First-principles data

At the r2SCAN+U level, the (110) surface of Sr2CrTaO6 (Fm-3m) (ending in half a plane of O over Sr2CrTaO2) shows a filled surface states above valence top of 0.55 eV and a tensile surface stress averaged over directions of 0.7 N/m.

At the r2SCAN+rVV10 level, the (210) surface of Cs3SbS3 (P213) (ending in Cs over 2 S) shows a tensile surface stress averaged over directions of 0.0 N/m.

According to r2SCAN, the (010) surface of BaBe(PO4)F (Cc) (ending in O over O) has a filled surface states above valence top of 0.86 eV, an empty surface states below conduction bottom of 0.49 eV and a tensile surface stress averaged over directions of 0.4 N/m.

According to r2SCAN, a (100)-oriented surface of B2 CoGa (Pm-3m) (top layer half a plane of Ga, then Co) has a work function of 4.4 eV.

According to r2SCAN with HSE06 band edges, a vacant Ga site in AgCuGa2O4 (P-6m2) (in the growth limit that most favours this defect) (remark: further charges may be stable) has a formation energy with Fermi level at valence band top (charge -2) of 5.55 eV and a formation energy with Fermi level at valence band top (charge -3) of 6.21 eV.

At the r2SCAN level, Ge at the Si position complexed with the H interstitial in β-trisilicon tetranitride (P6_3/m) shows a metastable transition level above valence band (+1/0) of 2.91 eV, a metastable transition level above valence band (0/-1) of 1.73 eV and a metastable transition level above valence band (-1/-2) of 5.07 eV.

At the r2SCAN level, a (10-11)-oriented surface of Mn3FeSi4 (R3) (top layer MnSi, then MnSi and Mn) shows a work function of 4.4 eV.

At the r2SCAN+rVV10 level, Ca2HgBr6 (C2/m) shows an exfoliation energy of 10.9 meV/Å², an exfoliation energy of 54 meV/atom and a layer ionisation energy of 7.48 eV.

According to r2SCAN, a (102)-oriented surface of Hf2MnCo (P4/mmm) (top layer Hf2MnCo, then Hf2MnCo) has an outer atoms move out from slab middle (Hf) of 0.05 Å, an outer atoms move out from slab middle (Mn) of 0.17 Å and an outer atoms move out from slab middle (Co) of -0.30 Å.

According to r2SCAN, ferroelectric orthorhombic hafnium(IV) oxide has a cohesive energy with spin-orbit coupling of 7.68 eV/atom. As measured, HfO2 (monoclinic, P21/c) has a cohesive energy of 7.81 eV per atom (atomization enthalpy at 298 K, thermochemical cycle).

At the r2SCAN level, the (10-12) surface of Mo2Ga2C (P63/mmc) (ending in Mo over Ga) shows a tensile surface stress averaged over directions of 1.2 N/m.

According to r2SCAN+rVV10, a (010)-oriented surface of CsCuUSe3 (Cmcm) (top layer Cs, then 2 Se, from the bulk band edges) has an electron affinity of 2.0 eV.